- Cs3VO2S2 (space group Imm2): HISS calculated band gap 3.8 eV
- MgZn3SeTe3 (space group Pmm2, no. 25): DFT-PBEsol calculated band gap 1.3 eV
- Fe-Ga-Al compound FeGa2Al6 (space group P-62m, no. 189), (10-10) surface, 12.1-Å-thick slab: r²SCAN+SOC calculated band gap 0.0 eV
- HfTaN (space group P4/nmm), (100) surface, 6.5 Å film: r²SCAN+D3(BJ)+SOC calculated band gap 0.0 eV
- Fe-Co-Ni compound Fe2CoNi3 (space group P-3m1, no. 164), (10-10) surface, 4.3-Å-thick slab: hybrid DFT (HSE06) calculated band gap 0.0 eV
- palladium silver boride Pd6Ag2B (space group Fm-3m, no. 225): hybrid DFT (HSE06) calculated band gap 0.0 eV
- CdBeZnHgTe4 (space group I-4): DFT (r2SCAN) calculated band gap 1.4 eV
- Heusler NbCo2Ga(110) slab, 4.2-Å-thick slab: BEEF-vdW calculated band gap 0.0 eV
- cesium potassium cadmium antimonide CsKCd2Sb2 (space group P-3m1, no. 164), (11-20) surface, 9.6-Å-thick slab: TASK calculated band gap 1.8 eV
- Sr-Cu-Sn compound SrCu2Sn (space group P6_3/mmc, no. 194): EV93 calculated band gap 0.0 eV
- Zr-Ti-Ir compound Zr5Ti4Ir4 (space group I4/m, no. 87), (110) surface, 14.9-Å-thick slab: r²SCAN+SOC calculated band gap 0.0 eV
- Pd-Au-In-Sn compound PdAu3In3Sn3 (space group P3m1, no. 156), (11-20) surface, 6.7-Å-thick slab: hybrid DFT (HSE06) calculated band gap 0.0 eV
- Hf6NO (space group R-3, no. 148): DFT-PBEsol calculated band gap 0.0 eV
- cobalt platinum selenide CoPtSe4 (space group P1, no. 1): r²SCAN+rVV10 calculated band gap 0.0 eV
- titanium cobalt germanide Ti4CoGe3 (space group I4/mcm, no. 140), (101) surface, 6.6-Å-thick slab: hybrid DFT (HSE06) calculated band gap 0.0 eV
- Ba4AlInSn2As2 (space group Pm, no. 6): hybrid DFT (HSE06) calculated band gap 0.4 eV